1. ThBaK2O4 in P2/m: r²SCAN calculated band gap 3.57 eV